Relaxed structures from a DFT study of the reaction H2O(g) + H* → OH* + H2(g) (exchange with a surface group; the molecule's H atom bonds to the surface group's H atom, and the rest of the molecule stays on the surface) at a surface Al atom on otherwise clean AlN(10-10)

They can include metastable forms and reference structures, such as a clean host or a free molecule. Learned potentials proposed many of the starting structures, and made any amorphous part.

A slab (Al48H20N48O), relaxed in r2SCAN+rVV10 with the first 48 atoms held:
117
Lattice="12.4152 0 0 0 9.9456 0 0 0 22.5" pbc="T T F"
H 0 4.48 6
H 3.104 4.48 6
H 6.208 4.48 6
H 9.311 4.48 6
H 0 9.453 6
H 3.104 9.453 6
H 6.208 9.453 6
H 9.311 9.453 6
H 0 2.213 6.542
H 3.104 2.213 6.542
H 6.208 2.213 6.542
H 9.311 2.213 6.542
H 0 7.186 6.542
H 3.104 7.186 6.542
H 6.208 7.186 6.542
H 9.311 7.186 6.542
Al 0 0 7.501
Al 3.104 0 7.501
Al 6.208 0 7.501
Al 9.311 0 7.501
N 0 1.898 7.501
N 3.104 1.898 7.501
N 6.208 1.898 7.501
N 9.311 1.898 7.501
Al 0 4.973 7.501
Al 3.104 4.973 7.501
Al 6.208 4.973 7.501
Al 9.311 4.973 7.501
N 0 6.871 7.501
N 3.104 6.871 7.501
N 6.208 6.871 7.501
N 9.311 6.871 7.501
Al 1.552 2.486 8.397
Al 4.656 2.486 8.397
Al 7.76 2.486 8.397
Al 10.863 2.486 8.397
N 1.552 4.385 8.397
N 4.656 4.385 8.397
N 7.76 4.385 8.397
N 10.863 4.385 8.397
Al 1.552 7.459 8.397
Al 4.656 7.459 8.397
Al 7.76 7.459 8.397
Al 10.863 7.459 8.397
N 1.552 9.357 8.397
N 4.656 9.357 8.397
N 7.76 9.357 8.397
N 10.863 9.357 8.397
N 1.559 1.883 10.184
N 4.658 1.877 10.172
N 7.756 1.88 10.175
N 10.858 1.881 10.185
Al 1.551 4.932 10.196
Al 4.657 4.939 10.185
Al 7.762 4.93 10.195
Al 10.861 4.933 10.201
N 1.553 6.843 10.179
N 4.653 6.847 10.177
N 7.76 6.843 10.177
N 10.864 6.846 10.178
Al 1.55 9.918 10.194
Al 4.657 9.918 10.191
Al 7.762 9.92 10.193
Al 10.861 9.916 10.198
Al -0.001 2.48 11.049
Al 3.101 7.464 11.036
Al 6.21 7.46 11.032
Al 9.312 7.458 11.045
Al 12.414 7.455 11.045
Al 3.126 2.467 11.071
Al 6.204 2.468 11.076
Al 9.294 2.477 11.072
N 0.004 4.366 11.096
N 3.117 4.362 11.093
N 6.194 4.364 11.085
N 9.309 4.364 11.092
N 0 9.34 11.087
N 3.101 9.344 11.082
N 6.209 9.337 11.073
N 9.311 9.342 11.088
N 0.001 1.857 12.887
N 3.118 1.874 12.894
N 6.21 1.876 12.86
N 9.295 1.862 12.903
Al 3.066 4.924 12.906
Al 6.26 4.917 12.899
N 0.003 6.824 12.882
N 3.109 6.819 12.882
N 6.197 6.814 12.871
N 9.313 6.822 12.875
Al 3.097 9.922 12.95
Al 6.22 9.927 12.931
Al 9.302 4.917 12.962
Al 12.411 4.923 12.969
Al 9.306 9.908 12.966
Al 12.412 9.901 12.96
Al 1.559 2.588 13.527
Al 10.854 2.59 13.525
Al 1.553 7.572 13.518
Al 4.66 7.609 13.472
Al 7.757 7.559 13.511
Al 10.86 7.566 13.519
Al 7.738 2.551 13.68
N 1.56 4.343 13.741
N 4.658 4.327 13.728
N 10.861 4.341 13.738
N 7.754 4.355 13.738
N 1.554 9.318 13.722
N 4.66 9.342 13.693
N 7.751 9.304 13.712
N 10.862 9.314 13.728
Al 4.68 2.409 13.796
H 4.657 4.617 14.707
H 4.87 2.064 15.383
O 7.446 2.147 15.539
H 6.479 1.917 15.635
H 7.534 3.027 15.94

A slab (Al48H18N48O), relaxed in r2SCAN+rVV10 with the first 48 atoms held:
115
Lattice="12.4152 0 0 0 9.9456 0 0 0 22.5" pbc="T T F"
H 0 4.48 6
H 3.104 4.48 6
H 6.208 4.48 6
H 9.311 4.48 6
H 0 9.453 6
H 3.104 9.453 6
H 6.208 9.453 6
H 9.311 9.453 6
H 0 2.213 6.542
H 3.104 2.213 6.542
H 6.208 2.213 6.542
H 9.311 2.213 6.542
H 0 7.186 6.542
H 3.104 7.186 6.542
H 6.208 7.186 6.542
H 9.311 7.186 6.542
Al 0 0 7.501
Al 3.104 0 7.501
Al 6.208 0 7.501
Al 9.311 0 7.501
N 0 1.898 7.501
N 3.104 1.898 7.501
N 6.208 1.898 7.501
N 9.311 1.898 7.501
Al 0 4.973 7.501
Al 3.104 4.973 7.501
Al 6.208 4.973 7.501
Al 9.311 4.973 7.501
N 0 6.871 7.501
N 3.104 6.871 7.501
N 6.208 6.871 7.501
N 9.311 6.871 7.501
Al 1.552 2.486 8.397
Al 4.656 2.486 8.397
Al 7.76 2.486 8.397
Al 10.863 2.486 8.397
N 1.552 4.385 8.397
N 4.656 4.385 8.397
N 7.76 4.385 8.397
N 10.863 4.385 8.397
Al 1.552 7.459 8.397
Al 4.656 7.459 8.397
Al 7.76 7.459 8.397
Al 10.863 7.459 8.397
N 1.552 9.357 8.397
N 4.656 9.357 8.397
N 7.76 9.357 8.397
N 10.863 9.357 8.397
N 1.564 1.887 10.202
N 4.647 1.874 10.154
N 7.77 1.874 10.153
N 10.851 1.884 10.202
Al 1.552 4.929 10.2
Al 4.651 4.943 10.181
Al 7.77 4.934 10.191
Al 10.858 4.928 10.206
N 1.555 6.844 10.183
N 4.645 6.846 10.175
N 7.766 6.841 10.175
N 10.863 6.845 10.18
Al 1.55 9.92 10.199
Al 4.659 9.916 10.189
Al 7.764 9.915 10.19
Al 10.858 9.919 10.203
Al 6.213 2.479 10.999
Al 6.21 7.447 11.023
Al 3.101 7.467 11.04
Al 12.412 7.454 11.048
Al 3.139 2.466 11.091
Al 9.274 2.471 11.106
Al 12.41 2.482 11.064
N 0.004 4.368 11.102
N 3.12 4.36 11.105
N 6.195 4.374 11.066
N 9.305 4.358 11.099
Al 9.312 7.459 11.051
N 0 9.341 11.092
N 6.209 9.313 11.054
N 9.31 9.347 11.097
N 3.104 9.351 11.094
N 6.221 1.835 12.697
N 12.413 1.861 12.906
Al 3.068 4.922 12.919
Al 6.263 4.925 12.881
N 0.004 6.825 12.888
N 3.115 6.822 12.893
N 6.19 6.816 12.867
N 9.309 6.81 12.879
Al 6.23 9.915 12.896
N 3.17 1.887 12.964
N 9.238 1.871 12.974
Al 9.291 4.897 12.974
Al 12.408 4.921 12.976
Al 3.107 9.931 12.965
Al 9.295 9.916 12.985
Al 12.409 9.902 12.966
Al 1.569 2.588 13.543
Al 7.755 7.549 13.515
Al 1.553 7.577 13.521
Al 4.664 7.624 13.476
Al 10.855 7.562 13.521
Al 10.83 2.585 13.552
Al 4.835 2.412 13.745
Al 7.589 2.546 13.746
N 4.664 4.31 13.734
N 7.735 4.346 13.739
N 10.859 4.339 13.743
N 1.559 9.325 13.727
N 7.743 9.293 13.714
N 10.858 9.311 13.731
N 4.673 9.36 13.707
N 1.56 4.345 13.751
H 4.725 4.634 14.701
O 6.137 2.239 15.105
H 6.139 2.652 15.972
